Simulation summary

With r2SCAN, we obtain for an In atom (neighbours O at 2.07, 2.08 and 2.09 Å; nearest metal In at 3.20 Å; 1.69 Å from the defect) with the most spin in its sphere at an O vacancy (charge +1; the missing O was bonded to 3 In; nearest metals In at 1.7 Å, In at 2.1 Å, In at 2.7 Å, In at 3.0 Å and In at 3.5 Å) in amorphous In-Ga-Zn oxide (In:Ga:Zn = 10:1:1) (remark: a learned potential made the glass; the structure isn't a minimum in HSE06; this form is never the stable one in HSE06) a net s spin on the atom (in its PAW sphere) of 0.093 electrons, a net p spin on the atom (in its PAW sphere) of 0.087 electrons and a net d spin on the atom (in its PAW sphere) of 0.005 electrons.
With HSE06 on r2SCAN geometries, we obtain for a Ga atom (neighbours O at 1.84, 1.85, 1.87 and 1.87 Å; nearest metal Zn at 2.80 Å; 5.1 Å from the defect) at an O vacancy (charge +1; the missing O was bonded to 3 Ga; nearest metals Ga at 2.0 Å, Ga at 2.4 Å, Ga at 2.5 Å, Ga at 3.1 Å and Zn at 3.5 Å) in amorphous GaZnO_x (Ga/Zn = 5/1) (remark: a learned potential made the glass; this form is never the stable one in HSE06) a net s spin on the atom (in its PAW sphere) of 0.005 electrons, a net p spin on the atom (in its PAW sphere) of 0.004 electrons and a net d spin on the atom (in its PAW sphere) of 0.001 electrons.
With r2SCAN, we obtain for an O atom (neighbours Ga at 1.87 Å (which has 3 O), Ga at 1.87 Å (4 O), Ga at 1.96 Å (4 O); 3.08 Å from the defect) at an O vacancy (charge +1; the missing O was bonded to 2 In and 2 Ga; nearest metals Ga at 1.8 Å, Ga at 2.1 Å, In at 2.2 Å, In at 2.5 Å and Zn at 3.3 Å) in amorphous oxide with a metal composition of In:Ga:Zn = 2:3:1 (remark: a learned potential made the glass; this form is never the stable one in HSE06) a net s spin on the atom (in its PAW sphere) of 0.006 electrons and a net p spin on the atom (in its PAW sphere) of 0.034 electrons.
Calculations on a Ga atom (neighbours O at 1.84, 1.86 and 1.92 Å; nearest metal In at 3.00 Å; 1.65 Å from the defect) with the most spin in its sphere at an O vacancy (charge +1; the missing O was bonded to 1 In, 1 Ga and 1 Zn; nearest metals Ga at 1.6 Å, In at 2.3 Å, Zn at 2.6 Å, Ga at 3.4 Å and Zn at 3.5 Å) in amorphous In-Ga-Zn oxide (In:Ga:Zn = 2:1:1) with LAK on r2SCAN geometries (remark: a learned potential made the glass; this form is never the stable one in HSE06) yield a net s spin on the atom (in its PAW sphere) of 0.099 electrons, a net p spin on the atom (in its PAW sphere) of 0.111 electrons and a net d spin on the atom (in its PAW sphere) of 0.002 electrons.
With r2SCAN, we obtain for a Zn atom (neighbours O at 1.86, 1.88 and 2.00 Å; nearest metal Zn at 3.00 Å; 1.99 Å from the defect) at an O vacancy (charge +1; the missing O was bonded to 2 In and 2 Zn; nearest metals Zn at 2.0 Å, In at 2.1 Å, In at 2.3 Å, Zn at 2.5 Å and In at 3.2 Å) in amorphous In-Ga-Zn oxide (In:Ga:Zn = 1:1:2) (remark: a learned potential made the glass; this form is never the stable one in HSE06) a net s spin on the atom (in its PAW sphere) of 0.009 electrons, a net p spin on the atom (in its PAW sphere) of 0.017 electrons and a net d spin on the atom (in its PAW sphere) of 0.013 electrons.
Calculations on an O atom (neighbours Ga at 1.88 Å (which has 4 O), Zn at 2.00 Å (4 O), Zn at 2.13 Å (4 O), In at 2.26 Å (4 O); 3.31 Å from the defect) at an O vacancy (charge +1; the missing O was bonded to 2 In and 1 Ga; nearest metals In at 1.9 Å, In at 2.2 Å, Ga at 2.9 Å, Ga at 3.2 Å and Zn at 3.2 Å) in a-InGaZnO4 at a low density of 5.53 g/cm³ with LAK on r2SCAN geometries (remark: a learned potential made the glass; this form is never the stable one in HSE06) yield a net s spin on the atom (in its PAW sphere) of 0.005 electrons and a net p spin on the atom (in its PAW sphere) of 0.060 electrons.
Calculations on an H atom (neighbours Zn at 1.76 Å (which has 4 O), Zn at 1.81 Å (3 O), Zn at 2.11 Å (4 O); nearest O at 2.32 and 2.52 Å) with the most spin in its sphere at interstitial H (charge 0; as H on metal; nearest metals Zn at 1.8 Å, Zn at 1.8 Å, Zn at 2.1 Å, Zn at 2.4 Å and Ga at 3.0 Å) in amorphous oxide with a metal composition of In:Ga:Zn = 1:3:6 with HSE06 on r2SCAN geometries (remark: a learned potential made the glass; the structure isn't a minimum in HSE06; this form is never the stable one in HSE06) yield a net s spin on the atom (in its PAW sphere) of 0.187 electrons.
With r2SCAN, we obtain for an In atom (neighbours O at 2.06, 2.07, 2.13, 2.18 and 2.21 Å; nearest metal Ga at 3.08 Å; 4.65 Å from the defect) at an O vacancy (charge +1; the missing O was bonded to 1 In and 3 Ga; nearest metals Ga at 1.8 Å, Ga at 2.1 Å, Ga at 2.5 Å, In at 2.5 Å and Ga at 3.2 Å) in amorphous oxide with a metal composition of In:Ga:Zn = 1:4:1 (remark: a learned potential made the glass; this form is never the stable one in HSE06) a net s spin on the atom (in its PAW sphere) of 0.003 electrons, a net p spin on the atom (in its PAW sphere) of 0.000 electrons and a net d spin on the atom (in its PAW sphere) of 0.001 electrons.
Calculations on an In atom (neighbours O at 2.11, 2.11 and 2.14 Å; nearest metal In at 3.16 Å; 1.76 Å from the defect) with the most spin in its sphere at an O vacancy (charge +1; the missing O was bonded to 1 In, 1 Ga and 2 Zn; nearest metals In at 1.8 Å, Zn at 2.2 Å, Zn at 2.6 Å, Ga at 3.0 Å and Ga at 3.6 Å) in amorphous oxide with a metal composition of In:Ga:Zn = 3:1:2 with HSE06 on r2SCAN geometries (remark: a learned potential made the glass; this form is never the stable one in HSE06) yield a net s spin on the atom (in its PAW sphere) of 0.177 electrons, a net p spin on the atom (in its PAW sphere) of 0.086 electrons and a net d spin on the atom (in its PAW sphere) of 0.003 electrons.
Calculations on an O atom (neighbours Ga at 1.83 Å (which has 4 O), Zn at 1.97 Å (3 O), In at 2.12 Å (5 O); H at 2.08 Å; 2.08 Å from the defect) at an O vacancy holding two H (charge +1; as two H on metals; the missing O was bonded to 1 In, 1 Ga and 2 Zn; nearest metals Ga at 1.7 Å, Zn at 1.9 Å, Zn at 2.3 Å, In at 2.8 Å and Zn at 3.5 Å) in amorphous In-Ga-Zn oxide (In:Ga:Zn = 1:3:2) with LAK on r2SCAN geometries (remark: a learned potential made the glass; this form is never the stable one in HSE06) yield a net s spin on the atom (in its PAW sphere) of 0.013 electrons and a net p spin on the atom (in its PAW sphere) of 0.189 electrons.
Calculations on an O atom (neighbours Ga at 1.80 Å (which has 3 O), Zn at 1.87 Å (4 O), Zn at 1.91 Å (4 O); 2.91 Å from the defect) at an O vacancy (charge +1; the missing O was bonded to 2 Ga and 1 Zn; nearest metals Ga at 1.7 Å, Zn at 1.9 Å, Zn at 2.5 Å, Ga at 3.2 Å and Zn at 3.6 Å) in amorphous Ga-Zn oxide (Ga:Zn = 1:2) with HSE06 on r2SCAN geometries (remark: a learned potential made the glass; this form is never the stable one in HSE06) yield a net s spin on the atom (in its PAW sphere) of 0.005 electrons and a net p spin on the atom (in its PAW sphere) of 0.051 electrons.
Calculations on an O atom (neighbours Zn at 1.95 Å (which has 4 O), Zn at 2.06 Å (4 O), In at 2.14 Å (4 O), In at 2.24 Å (6 O); 2.94 Å from the defect) at an O vacancy (charge +1; the missing O was bonded to 2 In and 1 Ga; nearest metals Ga at 1.6 Å, In at 2.0 Å, Zn at 3.2 Å, Zn at 3.3 Å and In at 3.3 Å) in amorphous In-Ga-Zn oxide (In:Ga:Zn = 5:1:6) with r2SCAN (remark: a learned potential made the glass; this form is never the stable one in HSE06) yield a net s spin on the atom (in its PAW sphere) of 0.003 electrons and a net p spin on the atom (in its PAW sphere) of 0.058 electrons.
Calculations on a Ga atom (neighbours O at 1.82, 1.82, 1.87 and 1.88 Å; nearest metal Ga at 3.08 Å; 4.44 Å from the defect) at interstitial H (charge 0; as H on metal; nearest metals Zn at 1.9 Å, Ga at 2.7 Å, Ga at 3.0 Å, Ga at 3.2 Å and Zn at 3.4 Å) in amorphous oxide with a metal composition of In:Ga:Zn = 1:2:1 with HSE06 on r2SCAN geometries (remark: a learned potential made the glass; the structure isn't a minimum in HSE06; this form is never the stable one in HSE06) yield a net s spin on the atom (in its PAW sphere) of 0.001 electrons, a net p spin on the atom (in its PAW sphere) of 0.003 electrons and a net d spin on the atom (in its PAW sphere) of 0.001 electrons.
Calculations on an In atom (neighbours O at 2.17, 2.19, 2.20, 2.21, 2.23 and 2.32 Å; nearest metal Zn at 3.09 Å; 6.02 Å from the defect) at an O vacancy (charge +1; the missing O was bonded to 1 In and 3 Zn; nearest metals In at 2.2 Å, Zn at 2.4 Å, Zn at 2.5 Å, Zn at 2.6 Å and Zn at 3.3 Å) in amorphous In-Zn oxide (In:Zn = 1:2) with HSE06 on r2SCAN geometries (remark: a learned potential made the glass; the structure isn't a minimum in HSE06; it may ionize in a larger cell; this form is never the stable one in HSE06) yield a net s spin on the atom (in its PAW sphere) of 0.001 electrons, a net p spin on the atom (in its PAW sphere) of 0.001 electrons and a net d spin on the atom (in its PAW sphere) of 0.000 electrons.
With LAK on r2SCAN geometries, we obtain for a Ga atom (neighbours O at 1.81, 1.84, 1.85 and 1.87 Å; nearest metal Ga at 2.76 Å; 4.87 Å from the defect) at an O vacancy (charge +1; the missing O was bonded to 2 Ga; nearest metals Ga at 1.9 Å, Ga at 2.9 Å, Ga at 3.1 Å, Ga at 3.4 Å and Ga at 3.5 Å) in amorphous Ga2O3 (remark: a learned potential made the glass; this form is never the stable one in HSE06) a net s spin on the atom (in its PAW sphere) of 0.001 electrons, a net p spin on the atom (in its PAW sphere) of 0.001 electrons and a net d spin on the atom (in its PAW sphere) of 0.001 electrons.
With LAK on r2SCAN geometries, we obtain for a Ga atom (neighbours O at 1.82, 1.83, 1.84 and 1.88 Å; nearest metal Zn at 2.99 Å; 4.72 Å from the defect) at an O vacancy (charge +1; the missing O was bonded to 3 Ga; nearest metals Ga at 1.8 Å, Ga at 2.0 Å, Ga at 2.1 Å, Zn at 3.3 Å and Zn at 3.6 Å) in amorphous GaZnO_x (Ga/Zn = 1/1) (remark: a learned potential made the glass; this form is never the stable one in HSE06) a net s spin on the atom (in its PAW sphere) of 0.003 electrons, a net p spin on the atom (in its PAW sphere) of 0.003 electrons and a net d spin on the atom (in its PAW sphere) of 0.001 electrons.
With LAK on r2SCAN geometries, we obtain for an O atom (neighbours Ga at 1.85 Å (which has 3 O), Zn at 1.97 Å (4 O), Zn at 2.03 Å (4 O), Zn at 2.04 Å (4 O); 2.83 Å from the defect) at an O vacancy (charge +1; the missing O was bonded to 1 Ga and 2 Zn; nearest metals Ga at 1.7 Å, Zn at 1.9 Å, Zn at 2.0 Å, Ga at 3.1 Å and Zn at 3.2 Å) in amorphous Ga-Zn oxide (Ga:Zn = 1:5) (remark: a learned potential made the glass; this form is never the stable one in HSE06) a net s spin on the atom (in its PAW sphere) of 0.005 electrons and a net p spin on the atom (in its PAW sphere) of 0.051 electrons.
With LAK on r2SCAN geometries, we obtain for an In atom (neighbours O at 2.05, 2.11, 2.14, 2.15 and 2.38 Å; nearest metal In at 3.25 Å; 5.52 Å from the defect) at an O vacancy (charge +1; the missing O was bonded to 4 In; nearest metals In at 2.2 Å, In at 2.2 Å, In at 2.3 Å, In at 2.3 Å and Ga at 3.8 Å) in amorphous In-Ga-Zn oxide (In:Ga:Zn = 3:1:1) (remark: a learned potential made the glass; it may ionize in a larger cell; this form is never the stable one in HSE06) a net s spin on the atom (in its PAW sphere) of 0.002 electrons, a net p spin on the atom (in its PAW sphere) of 0.002 electrons and a net d spin on the atom (in its PAW sphere) of 0.000 electrons.
Calculations on an In atom (neighbours O at 2.05, 2.14, 2.39 and 2.49 Å; nearest metal Ga at 3.24 Å; 2.65 Å from the defect) with the most spin in its sphere at an O vacancy holding one H (charge 0; as H on metal; the missing O was bonded to 2 In and 1 Ga; nearest metals Ga at 1.8 Å, In at 2.3 Å, In at 2.6 Å, In at 3.7 Å and In at 3.7 Å) in amorphous InGaO_x (In/Ga = 1/1) with r2SCAN (remark: a learned potential made the glass; it may ionize in a larger cell; this form is never the stable one in HSE06) yield a net s spin on the atom (in its PAW sphere) of 0.225 electrons, a net p spin on the atom (in its PAW sphere) of 0.062 electrons and a net d spin on the atom (in its PAW sphere) of -0.002 electrons.
Calculations on an O atom (neighbours Zn at 1.93 Å (which has 4 O), Zn at 1.96 Å (4 O), Zn at 1.98 Å (4 O), Zn at 2.07 Å (4 O); 2.62 Å from the defect) at interstitial H (charge 0; as H on metal; nearest metals Zn at 1.7 Å, Zn at 1.8 Å, Zn at 2.1 Å, Zn at 3.0 Å and Zn at 3.1 Å) in amorphous InZnO_x (In/Zn = 1/5) with LAK on r2SCAN geometries (remark: a learned potential made the glass; the structure isn't a minimum in HSE06; this form is never the stable one in HSE06) yield a net s spin on the atom (in its PAW sphere) of 0.003 electrons and a net p spin on the atom (in its PAW sphere) of 0.093 electrons.
Calculations on an In atom (neighbours O at 2.13, 2.17, 2.18, 2.18, 2.28 and 2.47 Å; nearest metal In at 3.09 Å; 4.49 Å from the defect) at an O vacancy (charge +1; the missing O was bonded to 2 In, 1 Ga and 1 Zn; nearest metals Ga at 1.8 Å, Zn at 1.9 Å, In at 2.7 Å, In at 2.7 Å and Zn at 3.3 Å) in amorphous oxide with a metal composition of In:Ga:Zn = 2:1:2 with r2SCAN (remark: a learned potential made the glass; this form is never the stable one in HSE06) yield a net s spin on the atom (in its PAW sphere) of 0.002 electrons, a net p spin on the atom (in its PAW sphere) of 0.001 electrons and a net d spin on the atom (in its PAW sphere) of 0.001 electrons.
With LAK on r2SCAN geometries, we obtain for a Ga atom (neighbours O at 1.86, 1.87, 1.91 and 2.11 Å; nearest metal Ga at 2.65 Å; 4.86 Å from the defect) at an O vacancy holding one H (charge 0; as H on metal; the missing O was bonded to 2 Ga and 2 Zn; nearest metals Zn at 1.7 Å, Ga at 2.1 Å, Zn at 2.4 Å, Ga at 2.5 Å and Ga at 3.5 Å) in amorphous GaZnO_x (Ga/Zn = 2/1) (remark: a learned potential made the glass; this form is never the stable one in HSE06) a net s spin on the atom (in its PAW sphere) of 0.042 electrons, a net p spin on the atom (in its PAW sphere) of 0.030 electrons and a net d spin on the atom (in its PAW sphere) of 0.013 electrons.
Calculations on an H atom (neighbours Zn at 1.78 Å (which has 4 O), Zn at 1.79 Å (3 O); nearest O at 2.38 and 2.42 Å) with the most spin in its sphere at interstitial H (charge 0; as H on metal; nearest metals Zn at 1.8 Å, Zn at 1.8 Å, Ga at 3.1 Å, In at 3.1 Å and Zn at 3.2 Å) in amorphous In-Ga-Zn oxide (In:Ga:Zn = 1:1:4) with LAK on r2SCAN geometries (remark: a learned potential made the glass; the structure isn't a minimum in HSE06; this form is never the stable one in HSE06) yield a net s spin on the atom (in its PAW sphere) of 0.176 electrons.
With r2SCAN, we obtain for an O atom (neighbours Zn at 1.91 Å (which has 4 O), Zn at 1.95 Å (4 O), Zn at 1.96 Å (5 O), Zn at 2.02 Å (4 O); H at 2.14 Å; 2.14 Å from the defect) at interstitial H (charge 0; as H on metal; nearest metals Zn at 1.7 Å, Zn at 2.0 Å, Zn at 2.2 Å, Zn at 2.7 Å and Zn at 2.8 Å) in amorphous InZnO_x (In/Zn = 1/3) (remark: a learned potential made the glass; the structure isn't a minimum in HSE06; this form is never the stable one in HSE06) a net s spin on the atom (in its PAW sphere) of 0.005 electrons and a net p spin on the atom (in its PAW sphere) of 0.073 electrons.
Calculations on an O atom (neighbours Zn at 1.97 Å (which has 4 O), In at 2.12 Å (6 O), In at 2.20 Å (4 O), In at 2.39 Å (6 O); 3.05 Å from the defect) at an O vacancy (charge +1; the missing O was bonded to 2 In and 1 Zn; nearest metals In at 1.6 Å, Zn at 2.1 Å, In at 2.5 Å, In at 2.6 Å and Zn at 2.7 Å) in amorphous InZnO_x (In/Zn = 5/1) with r2SCAN (remark: a learned potential made the glass; it may ionize in a larger cell; this form is never the stable one in HSE06) yield a net s spin on the atom (in its PAW sphere) of 0.006 electrons and a net p spin on the atom (in its PAW sphere) of 0.067 electrons.
Calculations on a Ga atom (neighbours O at 1.81, 1.85, 1.87 and 1.89 Å; nearest metal Ga at 3.10 Å; 4.29 Å from the defect) at an O vacancy (charge +1; the missing O was bonded to 4 Ga; nearest metals Ga at 1.9 Å, Ga at 2.1 Å, Ga at 2.4 Å, Ga at 2.4 Å and Ga at 3.2 Å) in amorphous InGaO_x (In/Ga = 1/5) with r2SCAN (remark: a learned potential made the glass; this form is never the stable one in HSE06) yield a net s spin on the atom (in its PAW sphere) of 0.005 electrons, a net p spin on the atom (in its PAW sphere) of 0.004 electrons and a net d spin on the atom (in its PAW sphere) of 0.001 electrons.
With r2SCAN, we obtain for a Zn atom (neighbours O at 1.94, 2.04, 2.10 and 2.10 Å; nearest metal Ga at 2.81 Å; 3.31 Å from the defect) at an O vacancy holding one H (charge 0; as H on metal; the missing O was bonded to 2 In and 1 Ga; nearest metals Ga at 1.9 Å, In at 2.0 Å, In at 2.3 Å, Ga at 3.3 Å and Zn at 3.4 Å) in amorphous oxide with a metal composition of In:Ga:Zn = 3:2:1 (remark: a learned potential made the glass; it may ionize in a larger cell; this form is never the stable one in HSE06) a net s spin on the atom (in its PAW sphere) of 0.012 electrons, a net p spin on the atom (in its PAW sphere) of 0.016 electrons and a net d spin on the atom (in its PAW sphere) of 0.019 electrons.
Calculations on an In atom (neighbours O at 2.07, 2.09, 2.10, 2.19, 2.27 and 2.52 Å; nearest metal Zn at 3.03 Å; 4.99 Å from the defect) at an O vacancy (charge +1; the missing O was bonded to 1 In, 1 Ga and 2 Zn; nearest metals Ga at 1.7 Å, Zn at 2.3 Å, In at 2.4 Å, Zn at 2.5 Å and Zn at 3.3 Å) in amorphous oxide with a metal composition of In:Ga:Zn = 4:1:1 with r2SCAN (remark: a learned potential made the glass; it may ionize in a larger cell; this form is never the stable one in HSE06) yield a net s spin on the atom (in its PAW sphere) of 0.005 electrons, a net p spin on the atom (in its PAW sphere) of 0.003 electrons and a net d spin on the atom (in its PAW sphere) of 0.001 electrons.
Calculations on an O atom (neighbours In at 2.10 Å (which has 6 O), In at 2.12 Å (4 O), In at 2.18 Å (6 O); 3.3 Å from the defect) at an O vacancy (charge +1; the missing O was bonded to 2 In and 2 Zn; nearest metals Zn at 1.9 Å, In at 2.0 Å, In at 2.1 Å, Zn at 2.3 Å and Zn at 3.1 Å) in amorphous InZnO_x (In/Zn = 1/1) with LAK on r2SCAN geometries (remark: a learned potential made the glass; it may ionize in a larger cell; this form is never the stable one in HSE06) yield a net s spin on the atom (in its PAW sphere) of 0.004 electrons and a net p spin on the atom (in its PAW sphere) of 0.053 electrons.